Simulation summary

| Compound | Symmetry | Case | Theory | Binding energy of the most weakly bound Na atom [eV] | Voltage to remove the most loosely bound sodium atom [V] | V(pristine) − V(with one vacancy) for the most weakly bound Na atom [Å^3] | ΔM_tot of the cell on removal of one Na atom [μB] |
|---|---|---|---|---|---|---|---|
| Na2LiSn | F-43m | element: Na | r2SCAN | 0.85 | 0.85 | 12.5 | 0.00 |